First-principles data

TiMo$_3$ [Cmmm, no. 65] / DFT (PBEsol) / volume 15.4 Å³ per atom
Nb3In [Pm-3n], Ag substituting for In, 1 in 8 / vdW-DF3-opt2 (remark: doubtful: it includes the strain energy of another functional's geometry) / substitution energy 0.72 eV
Zr$_2$PdSi$_2$ [Immm, no. 71], neutral vacant silicon site, 35-atom cell, from the pure elements / r2SCAN meta-GGA / formation energy 2.87 eV
Sr2SbBr [R-3m], (11-20) surface, 9.5 Å film / r2SCAN meta-GGA / calculated band gap 1.26 eV
HgGa$_2$Se$_2$ [C2/m, no. 12] / PET-MAD-S 1.6 (machine-learned potential) / volume 27.3 Å³ per atom
cotunnite HfO$_2$, substitutional magnesium impurity at the hafnium site, 1 in 8 / OFR2 (remark: doubtful: it includes the strain energy of another functional's geometry) / substitution energy 7.26 eV
AgGeSiP$_3$ [Cm, no. 8] / PET-MAD-S 1.6 (machine-learned potential) / shear modulus (Hill average) 35.05 GPa / Young's modulus (Hill average) 91.18 GPa / Poisson's ratio (Hill average) 0.301 / longitudinal speed of sound in a polycrystal 5.451 km/s / transverse speed of sound in a polycrystal 2.910 km/s / elastic Debye temperature 355.6 K
NbNiSn [F-43m], neutral Ni vacancy, 24-atom cell / HISS / density of states within about 0.4 eV of the Fermi level 0.374 states/eV per atom